{"formula": "monoclinic HfO2", "sg": "P2_1/c, No. 14", "case": "sulfur–barium complex (S_O–Ba_Hf), charge +1, spin 1/2, on the O site with 3 Hf at a mean 2.08 Å, about C1 symmetry, nucleus: O with 1 S at 2.02 Å and 3 Hf at 2.14 to 2.22 Å, 2.02 Å from the atom with the most spin", "xc": "DFT-HSE06", "remark": "this charge is never the stable one", "p contribution to the site's PAW-sphere spin magnetisation [electrons]": 0.151}